{"formula": "Ge2SbGaTe5", "sg": "P3m1", "case": "Si substituting for Sb, 1 in 4", "xc": "rev-vdW-DF2", "unit-cell parameter a [Å]": 4.168, "c lattice constant [Å]": 16.76, "average nearest-neighbor distance at the 6-coordinate dopant site [Å]": 2.953, "per-atom volume change ΔV/V0 [%]": -1.298}
{"formula": "(010) Ir2Se3 surface", "sg": "Pbcn", "case": "9.5 Å slab", "xc": "GGA-PBEsol", "surface energy per unit area [J m-2]": 1.26}
{"formula": "Ge2SiN4", "sg": "I-42d", "case": "neutral vacancy on the Si sublattice, 28-site supercell, all Δμ = 0 relative to the elemental phases", "xc": "PBE+D3(BJ)", "remark": "doubtful: it includes the strain energy of another functional's geometry", "formation energy [eV]": 10.50}
{"formula": "(010) TiNbAl6 surface", "sg": "C2/m", "case": "5.8 Å slab", "xc": "GGA-PBE", "computed energy band gap [eV]": 0.00}
{"formula": "NbTaSi2", "sg": "Pmm2", "case": "Ga dopant on a Si site (next to 2 Nb, 6 Si and 4 Ta), doped with 6.25% gallium", "xc": "GGA-PBEsol", "mean density of states in a window of roughly ±0.4 eV centred on EF [states/eV per atom]": 0.425}
{"formula": "LiCa2Ag3", "sg": "P-3m1", "xc": "DFT-LDA", "mean density of states in a window of roughly ±0.4 eV centred on EF [states/eV per atom]": 0.481, "highest zone-center phonon frequency of the computed cell [cm-1]": 273.0}
{"formula": "CdHgSeTe", "sg": "R3m", "xc": "rev-vdW-DF2", "computed energy band gap [eV]": 0.00}
{"formula": "Hf6NbN7", "sg": "R-3m", "xc": "PET-OMAD-S (machine-learned potential)", "ΔHf [eV per atom]": -1.83}
{"formula": "TiRuO3", "sg": "R3c", "xc": "GGA-PBE", "unit-cell parameter a [Å]": 4.873, "c lattice constant [Å]": 15.16, "mass density [g/cm3]": 6.294, "mean NN distance [Å]": 1.981, "mean nearest-neighbour (NN) distance of ruthenium for a coordination number of 6 [Å]": 2.074}
{"formula": "(0001) D019 Mg3Sn surface", "case": "10.3 Å slab", "xc": "GGA-PBEsol", "WF [eV]": 3.69}
{"formula": "Na2In3Sn3", "sg": "Pmmm", "xc": "GGA-PBEsol", "mean density of states in a window of roughly ±0.4 eV centred on EF [states/eV per atom]": 0.477}
{"formula": "KLaHf2O6", "sg": "I-42m", "case": "neutral vacancy on the O sublattice (4-fold site), 40-site supercell, all Δμ = 0 relative to the elemental phases", "xc": "r²SCAN", "formation energy [eV]": 6.88}
{"formula": "PbSiGe2", "sg": "P3m1", "xc": "GGA-PBE", "mean density of states in a window of roughly ±0.4 eV centred on EF [states/eV per atom]": 0.172}
{"formula": "α-PtO2", "sg": "P-3m1", "case": "sheet, 3 layers", "xc": "vdW-DF-C09", "hole effective mass (harmonic mean over directions) [m_e]": 1.788}
{"formula": "Ni2AgSn", "sg": "R-3m", "case": "Cu dopant on an Ag site, doped with 25% copper and biaxially strained by +1.6% in the (111) plane", "xc": "r²SCAN", "mean density of states in a window of roughly ±0.4 eV centred on EF [states/eV per atom]": 0.579}
{"formula": "Ga2TeSe", "sg": "P3m1", "case": "sheet, 4 layers", "xc": "PBE+D4", "hole effective mass (harmonic mean over directions) [m_e]": 1.562}
{"formula": "HfTi3O8", "sg": "C222", "xc": "GGA-PBEsol", "static dielectric constant κ": 69.6}
{"formula": "(110) rock-salt SrO surface", "sg": "Fm-3m", "case": "9.1 Å slab", "xc": "DFT-LDA", "remark": "doubtful: it includes the strain energy of another functional's geometry", "surface energy per unit area [J m-2]": 1.42}
{"formula": "(10-10) wurtzite MgO surface", "sg": "P63mc", "case": "5.7 Å slab", "xc": "GGA-PBEsol", "computed energy band gap [eV]": 2.98, "experiment": "bulk MgO (Fm-3m): band gap = 7.8 eV (direct)"}
{"formula": "1T-HfS2", "sg": "P-3m1", "case": "two-dimensional structure, 2-layer", "xc": "DFT-LDA", "electron band mass [m_e]": 0.42}
{"formula": "SnPtS2Se2", "sg": "P3m1", "case": "Sb dopant on a Sn site, 1 out of 4", "xc": "PBE+D3(BJ)", "energy of substitution [eV]": 0.84}
{"formula": "GeSc2SeTe3", "sg": "Imm2", "case": "neutral vacancy on the Se sublattice, 35-atom supercell", "xc": "HSE", "largest single-site spin moment (m_max) [μ_B]": 0.223}
{"formula": "(11-20) CoNiCu surface", "sg": "P3m1", "case": "4.9 Å slab", "xc": "GGA-PBEsol", "WF [eV]": 4.52}
{"formula": "W2MoSi4Ge2", "sg": "C2", "xc": "PET-OMat-S (machine-learned potential)", "ΔHf [eV per atom]": -0.16}